trigonal Sn2SiGe3 in P3m1 by WC -> density of states within about 0.4 eV of the Fermi level 0.092 states/eV per atom
orthorhombic Ta3HfSe3O5 in Pmm2 by PBEsol -> density of states within about 0.4 eV of the Fermi level 0.380 states/eV per atom
rhombohedral NiCoSi4 in R-3m by PBEsol -> density of states within about 0.4 eV of the Fermi level 0.217 states/eV per atom
orthorhombic Ti3TaSi4 in Pmmm by rSCAN -> density of states within about 0.4 eV of the Fermi level 0.548 states/eV per atom